First-principles data

Task: estimate the HSE06 ΔSCF result for a Hf atom (bonded to 5 O at 1.90 to 2.14 Å; 5.7 Å into the amorphous HfO2 from the interface) in a stack of amorphous HfO2 on amorphous In2O3 (remark: atoms' shifts narrowly missed their lab check; one small model of the interface; the frozen core made Hf's shifts 21% too large in test molecules).
Answer: ΔBE(Hf 4f) vs. the amorphous HfO2 interior mean -0.25 eV

Q: What does PBE0-D3(BJ)//ωB97X-D3(BJ) give for the gas-phase dissociative electron attachment e⁻ + WH2Cl2 → WHCl2⁻ + H (remark: not checked against measurements)?
A: The thermochemical threshold at 0 K is 1.04 eV.

Q: What does HSE give for an O vacancy with added N near the interface of amorphous Al2O3 on amorphous InGaZnO4 (0.4 Å into the amorphous Al2O3 from interface 2) (remark: one site in one model)?
A: The total spin moment in charge state 0 is 1 Bohr magnetons, the d_min of the N atom (bond to Al, q = 0) is 1.856 Å, the IAO-based partial atomic charge on N at total charge 0 is -0.76 e and the maximum on-site spin moment from Hirshfeld partitioning, on N, charge state 0 is 0.67 Bohr magnetons.

Task: estimate the r²SCAN+rVV10 on rev-vdW-DF2 geometries result for an ordered monolayer of the phosphonic acid C11H25O4P (R-PO(OH)2 → RPO3H* + H*, R = 11-hydroxyundecyl, H* on a surface anion) on bare anatase TiO2(101) (remark: not checked against measurements; a small difference, which magnifies errors).
Answer: reaction energy per additional molecule as coverage goes from 2.58 to 3.45 nm⁻² (negative if favourable) -2.9 eV